Within ωB97M-V//r²SCAN+rVV10, the reaction [C11H19O2]* + Hf(NMe2)4 → NMe2* + [C11H19O2]Hf(NMe2)3 (Hf(NMe2)4 = tetrakis(dimethylamido)hafnium) at a full inhibitor layer of 2,2,6,6-tetramethyl-3,5-heptanedione (enol) (bound by Hthd + NH2* → C11H19O2* + NH3; 1.7 per nm²) on amorphous Si<sub>3</sub>N<sub>4</sub> surface with 4.3 NH<sub>2</sub> nm⁻² and 4.3 NH nm⁻² (lateral cell area: 1.16 nm²) (remark: not checked against measurements; from a constrained structure, not a true saddle; its edge-sharing tetrahedra may be unusually reactive; one patch of a glass that a learned potential made; the slab has a lower form) is found to have an apparent barrier (transition state vs. separated reactants) of 6.11 eV and an activation energy from the adsorbed state of 6.90 eV.
Within r²SCAN+rVV10, the reaction O-H* + SiMe3Cl → O-SiMe3* + HCl (first ligand exchange) on α-cristobalite SiO<sub>2</sub>(101) with single silanols (one OH per surface Si) at 4.9 per nm² (1.63 nm² slab cell) is found to have a ΔZPE‡ (transition state minus adsorbed state) of 0.01 eV, a ZPE contribution to the saddle-point energy relative to the separated reactants of 0.03 eV, a ZPE correction to the adsorption energy of the unreacted adsorbed state of 0.02 eV and a change in zero-point energy from the separated reactants to the separated products of -0.11 eV.
the gas-phase dissociative ionization e⁻ + Nb(NtBu)H → Nb(NtBu) + H⁺ + 2 e⁻ was studied in CCSD(T)//ωB97X-D3(BJ) (remark: not checked against measurements; some of this molecule's thresholds have a large triples correction), where its thermochemical threshold at 0 K equals 16.45 eV.
Within r²SCAN+rVV10, an unsupported (110) nanosheet comprising 5 cationic layers of c-ZrO<sub>2</sub> (Fm-3m) (adsorbates: none, symmetry: constrained) (remark: this method missed its lab check; keeps its phase only while its symmetry is held) is found to have a relative change in interlayer spacing from the bulk value for cation layers 1 and 2 (layer 1 at the surface, mean of the two faces) of -19.3 % and a relative change in interlayer spacing from the bulk value for cation layers 2 and 3 (layer 1 at the surface, mean of the two faces) of 7.7 %.
Within harmonic transition-state theory on optB88-vdW//rev-vdW-DF2, the surface reaction CO<sub>2</sub>_ads → CO_ads + O_ads on Mo(110) with 10.7 × 10¹⁴ cm⁻² of preadsorbed O (simulation cell of 1.12 nm² in the surface plane) (remark: the same calculation in rev-vdW-DF2 missed its lab check on clean surfaces' barriers; the layer has a lower arrangement that the search missed) is found to have a log10 of the rate constant of the forward reaction in s⁻¹ at 200 °C of 11.7, a log10 of the rate constant of the forward reaction in s⁻¹ at 300 °C of 11.9, a log10 of the rate constant of the forward reaction in s⁻¹ at 400 °C of 12.1 and a log10 of the reverse reaction rate per site in s⁻¹ at unit coverages and 300 °C of -5.0.
Within harmonic transition-state theory on r²SCAN+rVV10//rev-vdW-DF2, the reaction Co(Me-amd)2* → Co(CH3NC(CH3)NCH2)(Me-amd)* + H* on Co/Si-terminated CoSi(100) (Me-amd: N,N'-dimethylacetamidinate) (remark: the same calculation in rev-vdW-DF2 missed its lab check on barriers; the energy of spin polarization is rev-vdW-DF2's; may be bound too weakly, as this method favours another spin; the barrier may be too low, as DFT didn't follow the whole path; the slab's lower magnetic state isn't used) is found to have a log10 of the rate constant of the forward reaction in s⁻¹ at 200 °C of 6.8, a log10 of the rate constant of the forward reaction in s⁻¹ at 300 °C of 7.9, a log10 of the rate constant of the forward reaction in s⁻¹ at 400 °C of 8.6, a log10 of the reverse reaction rate per site in s⁻¹ at unit coverages and 300 °C of 8.2 and a log10 of the reactive sticking coefficient at 300 °C of 0.0.
AlF<sub>2</sub>I on the Al-terminated (110) surface of Al<sub>3</sub>Ti was studied in detailed balance with unit sticking on r²SCAN+rVV10//rev-vdW-DF2 (remark: the same calculation in rev-vdW-DF2 missed its lab check on binding energies), where its lg(k<sub>des</sub>/s⁻¹) at T = 200 °C equals -8.4, its lg(k<sub>des</sub>/s⁻¹) at T = 300 °C equals -3.9 and its lg(k<sub>des</sub>/s⁻¹) at T = 400 °C equals -0.8.
Within r2SCAN, the (H<sub>i</sub>–N<sub>i</sub>) defect complex in c-silicon (charge 0, C1 symmetry, local vibrational mode: the 4th highest of 4) (remark: the structure may be metastable in r2SCAN) is found to have a ν<sub>harm</sub> of 644 cm^-1 and a harmonic LVM frequency (defect nitrogen as ¹⁵N instead of ¹⁴N) of 638 cm^-1.
Within ωB97M-V//r²SCAN+rVV10, gaseous In(CH3)3 (remark: only r2SCAN+rVV10 has a lab check's verdict) is found to have a dimerization energy per dimer, negative if bound of -0.40 eV.
Within ωB97M(2)//PBE0-D3(BJ), the gas-phase reaction ZnCl(acac) → Zn(acac) + Cl (acac: acetylacetonato) is found to have a BDE_298 of 445.1 kJ mol⁻¹.
TiCl4 adsorbed on a full inhibitor layer of aniline (bound by aniline + OH* → C6H6N* + H2O; 2.7 per nm²) on a-TiO<sub>2</sub> with an OH site density of 4.1 sites/nm² (cell footprint 1.46 nm², gas pressure set to 10 Pa) was studied in transition-state theory on optB88-vdW//r²SCAN+rVV10 (remark: not checked against measurements; one patch of a glass that a learned potential made; with estimated vibrations), where its log10(equilibrium coverage) of the molecularly adsorbed species at 250 °C, as a fraction of sites and with reactions neglected equals 0.0.
Vanadium hopping between interstitial positions in zinc-blende SiGe (an ordered alloy, path: the lowest for long-range travel, charge +2) was studied in r2SCAN (remark: not checked against measurements), where its barrier height for migration equals 1.45 eV, its pressure derivative of the migration barrier, dE_m/dP equals 8.7 Å3, its strain derivative of the migration barrier for biaxial strain in the (001) plane (tensile positive), minimum over orientations equals -65 meV/%, its highest slope of migration energy vs. tensile biaxial strain in the (001) plane among hop orientations equals -49 meV/%, its minimum strain derivative of the migration barrier over orientations, uniaxial stress along [110] (tensile strain positive) equals -41 meV/% and its upper limit over orientations of the slope of hopping barrier versus tensile strain, uniaxial loading along [110] equals -6 meV/%.
Within HSE06 on r²SCAN geometries, an O atom (bonded to 3 In and 1 Ga; 3.26 Å from the defect) at an O vacancy holding one H (charge +1; as H on metal; the missing O was bonded to 1 In, 2 Ga and 1 Zn; nearest metals Ga at 1.9 Å, Zn at 2.1 Å, In at 2.3 Å, Ga at 2.5 Å and Ga at 2.9 Å) in InGaZnO<sub>4</sub> in the amorphous phase (remark: such values missed their lab check; a learned potential made the glass) is found to have a ¹⁷O quadrupole coupling constant (C_Q) of 2.41 MHz.
Within PBE0-D3(BJ)/SMD//B3LYP-D4, the aqueous cleavage of the Hf-O bond of HfF3-OSi(OH)3 (a cluster model of a silicate of Hf) by acid hydrolysis with H3O⁺ (hydrolysis reaction, 3 additional explicit waters, etchant concentration 1 mol/L) (remark: this method missed its lab check; the metal has fewer neighbors than in many solids, so may react far more easily than its film; the metal may hold too few waters; ωB97M-V's barriers on metals are below measured ones; forms with a further bridge, which can be much lower, were left out) is found to have a free energy of activation ΔG<sub>act</sub> (25 °C, max. rise from reactants or any prior minimum) of 36.2 kJ mol⁻¹ and a log10 of the per-bond transition state theory rate in s⁻¹ at 25 °C in 1 M etchant of 6.5.
Within a mean-field microkinetic model on optB88-vdW//rev-vdW-DF2 (worse than guessing on published processes), RuH<sub>2</sub>(PF<sub>3</sub>)<sub>4</sub>/Al(CH<sub>3</sub>)<sub>3</sub>/H<sub>2</sub> thermal ALD of RuAl (dosed in that order) on Al-terminated RuAl(100) (doses: 10 Pa for 2 s then 100 Pa for 10 s then 100 Pa for 10 s, with 5 s purges) (remark: this model missed its lab check; growth from the precursor alone may be false; no growth of RuAl, with solid AlP favoured; that may be false, as this functional puts deposition too far uphill; not yet steady) is found to have a net number of Al atoms deposited per unit area per cycle at 300 °C of 0.044 atoms/nm² and a net number of Ru atoms deposited per unit area per cycle at 300 °C of 0.019 atoms/nm².
Within DD-PBE0 on r²SCAN geometries, interstitial La in amorphous Al<sub>2</sub>SiO<sub>5</sub> (averaged over the lowest-energy site in each cell) (remark: not checked against measurements; a learned potential made the glass; charge or spin leaves the guest in some cells) is found to have a (+/0) CTL above the VBM of 5.72 eV.
Within HSE06 on r²SCAN geometries, a Ga atom (bonded to 4 O; 2.51 Å from the defect) at interstitial H (charge -1; as a hydroxyl; nearest metals Ga at 2.4 Å, Ga at 2.5 Å, Ga at 2.5 Å, Ga at 2.7 Å and In at 3.3 Å) in amorphous In-Ga-Zn oxide (In:Ga:Zn = 1:3:2) (remark: such values missed their lab check; a learned potential made the glass; it may ionize in a larger cell; metals trap two of the electrons, and in HSE06 such forms are almost never as stable as charge +1) is found to have a ⁷¹Ga C_Q of -34.1 MHz.
Within HSE06, the point defect F<sub>O</sub> in HZO (HfZrO<sub>4</sub>) (Pc) (polar orthorhombic phase, Hf and Zr in alternate (001) planes, charge 0, spin 1/2, on the O site with 1 Hf and 2 Zr at a mean 2.11 Å, about C1 symmetry, nucleus: Zr with 6 O at 2.11 to 2.39 Å and 1 F at 2.20 Å, with the most spin) (remark: hardly checked against measurements for such a metal; the orbital term is left out, and may be large; the isotropic part lacks core polarization) is found to have a ⁹¹Zr dipolar hyperfine term T (A∥ = a<sub>iso</sub> + 2T) of -13.5 MHz.
gaseous OsI3 (name: osmium triiodide) was studied in B2GP-PLYP-D3(BJ)//ωB97X-D3(BJ) (remark: not checked against measurements), where its VIE equals 8.02 eV, its adiabatic ionisation energy equals 7.65 eV and its electron affinity (adiabatic) equals 3.00 eV.
Within r²SCAN+rVV10, the reaction N-AlCl2* + N2H4 → N-AlCl(NHNH2)* + HCl (co-reactant's ligand exchange; following N-H* + AlCl3 → N-AlCl2* + HCl; the grafted Al is bonded to one N and two NH2 of the surface) on AlN(10-10), with one NH2 on each top Al and one H on each top N (0.93 nm² cell) (remark: not checked against measurements) is found to have an E<sub>ads</sub> before reaction (negative = bound) of -0.68 eV, a reaction energy from separated reactants to separated products of 1.28 eV, a reaction energy at the most stable site found, from separated reactants to separated products of 0.92 eV, a reaction energy ΔE, separated reactants → adsorbed products (before desorption) of 0.01 eV and an E<sub>des</sub> of the gaseous product of 1.27 eV.
Within r²SCAN-D4//ωB97X-D3(BJ), the gas-phase dissociative electron attachment e⁻ + GeH3(OtBu) → GeH3⁻ + OtBu (remark: not checked against measurements) is found to have a thermochemical threshold at 0 K of 1.90 eV.
the H-loss channel forming S(O)H⁻ in DEA to gaseous S(O)H<sub>2</sub> was studied in CCSD(T)//ωB97X-D3(BJ) (remark: not checked against measurements), where its thermochemical threshold at 0 K equals 1.14 eV.
Within r²SCAN on HSE06 geometries, As on Si's site next to interstitial N in 4H-SiC (P63mc) (4H polytype, charge +1, spin 1/2, on the quasi-cubic site of Si, about C1 symmetry, nucleus: Si with 4 C at 1.80 to 1.88 Å, 1.8 Å from the atom with the most spin) is found to have a net spin within the atom's Voronoi cell of 0.002 electrons.
Within r²SCAN ΔSCF on r²SCAN+rVV10 geometries, a surface Hf atom (bonded to 6 O, and to Cl of the adsorbate; 1.0 Å below the adsorbate-free surface's top heavy atom) beside reacted MoO2Cl2 (split into ClMoO2 (on Hf and O) and Cl (on Hf)) on clean (001)-oriented monoclinic HfO<sub>2</sub> surface (adsorption density 0.95 nm⁻²) (remark: its lab check passed, but had no case like this; the surface is metastable, as it has a lower form; its calibration, in a metal, may not carry over; other products may be lower; less sure for a transition metal in a compound) is found to have a BE(Hf 4f7/2) relative to E<sub>vac</sub> of the surface prior to adsorption (single-line experimental calibration) of 22.01 eV.